Simulation summary

Task: estimate the HSE03 result for Ir2SrSi2 [I4/mmm].
Answer: cell volume per atom 17.7 Å^3/atom

Task: estimate the DFT-r2SCAN result for Zn4SeS3Cl4 [P1] (remark: doubtful).
Answer: hole effective mass (harmonic mean over directions) 1.454 m_e

Q: What does DFT-r2SCAN give for Ga4Co3Mn [P4/mmm] (+2% [001] uniaxial strain)?
A: The net magnetization is 0.57 μ_B/atom.

Task: estimate the r²SCAN+D3(BJ) result for VSc3O4Br4 [Fmm2] (P = 6 GPa).
Answer: largest atomic spin magnetic moment 1.612 μB

Task: estimate the PBEsol+D4 result for RbBrCl2 [P63/mmc].
Answer: mean electronic dielectric constant ε_∞ 2.549, long-wavelength refractive index n_∞ averaged over polarisation directions 1.597 and optical anisotropy Δn (n_e − n_o) 0.511

Task: estimate the DFT-PBEsol result for Sn3Si4Ge7 [R3m] (remark: doubtful).
Answer: 300 K lattice thermal conductivity (LTC) transverse to the c axis 22.28 W/m-K

Task: estimate the DFT-HSE06 result for CdAgSr2 [Amm2].
Answer: cell volume per atom 34.8 Å^3/atom

Task: estimate the DFT-HSE06 result for ZrSi2C3 [Pmm2].
Answer: unit cell dimension a 3.217 Å, b lattice parameter 9.790 Å, length of lattice vector c 4.634 Å, mass density 4.174 g/cm3 and average nearest-neighbor distance 1.945 Å

Q: What does DFT-PBEsol give for TaWGe2Si2 [Amm2] (remark: without LO-TO splitting)?
A: The highest optical phonon frequency at Γ is 355 cm^-1.

Task: estimate the DFT-PBEsol result for HgCu2Br2I2 [P1].
Answer: E_form -0.42 eV per atom

Task: estimate the r²SCAN+D3(BJ) result for NbCsNa2O4 [I-42m] (ε_biax = -1% in the (001) plane).
Answer: lowest optical-branch frequency at the BZ center (negative for an imaginary mode) 91.83 cm^-1, mean electronic dielectric constant ε_∞ 2.878, long-wavelength refractive index n_∞ averaged over polarisation directions 1.696 and optical anisotropy Δn (n_e − n_o) 0.016

Q: What does DD-r²SCANH give for sulfuryl chloride [Fdd2]?
A: The computed band gap is 8.01 eV.

Q: What does DFT-r2SCAN give for AgLaNa2I6 [P-3m1] (remark: without LO-TO splitting)?
A: The highest optical phonon frequency at Γ is 159 cm^-1.

Task: estimate the DFT-HSE06 result for InKSiGeO6 [C2].
Answer: E_form -2.12 eV per atom

Q: What does BLYP give for IrGe [P4/nmm] (remark: without LO-TO splitting)?
A: The highest optical phonon frequency at Γ is 183 cm^-1.

Q: What does PET-OMat-S (machine-learned potential) give for germanium carbide [R-3m] (+3% biaxial strain parallel to (10-10), zero out-of-plane strain)?
A: The E_strained − E_unstrained is 25.45 meV atom⁻¹ and the average in-plane stress (tensile positive) is 9.993 GPa.